Simulation summary

Crystal	Symmetry	Functional	Calculated bandgap [eV]
orthorhombic CNRb	Imm2, no. 44	r2SCAN+rVV10	5.78
tetragonal BrCa₂Cl₃	P4₂nm, no. 102	DD-r2SCANH with spin-orbit coupling	7.82